RPBE//rev-vdW-DF2 predicts that the surface reaction Ir(acac)3(ads) → Ir(acac)2(ads) + acac(ads) on Ir(111) at an initial O coverage of 5.0 nm⁻² (1.61 nm² cell, acac: acetylacetonate) (remark: any barrier to entering the layer is left out; DFT didn't follow the whole path) has an energy of the transition state relative to the gas-phase reactant of 3.06 eV.
rev-vdW-DF2 gives the reaction Rh(C2H4)2(Cp)* → Rh(C2H4)(Cp)* + C2H4* on Rh(111) precovered with 3.8 NH per nm² (1.57 nm² cell) (remark: this method missed its lab check on clean surfaces' barriers; any barrier to entering the layer is left out; only an estimate, as no saddle converged) an energy of the transition state relative to the gas-phase reactant of 0.23 eV.
RPBE//rev-vdW-DF2 gives N2H4* dissociation to NH2NH* + H* on Cl/Mo(110) with 8.9 Cl atoms/nm² (in-plane cell area 1.12 nm²) (remark: the barrier may be too high, as the path starts above the reactants' lowest state; the layer rearranges into a higher form than its reference, and a lower one may exist) an energy of the transition state relative to the gas-phase reactant of 1.98 eV and an energy of the transition state less that on the clean surface, both relative to the gas of 2.20 eV.
r2SCAN+rVV10//rev-vdW-DF2 predicts that the reaction Ru(PhEt)(chd)* → Ru(cyclo[C(CHCH3)CHCHCHCHCH])(chd)* + H* on Ru(0001) precovered with 7.5 NH per nm² (1.59 nm² cell, PhEt: ethylbenzene, chd: 1,3-cyclohexadiene) (remark: the same calculation in rev-vdW-DF2 missed its lab check on clean surfaces' barriers; any barrier to entering the layer is left out) has an energy of the transition state relative to the gas-phase reactant of -0.96 eV.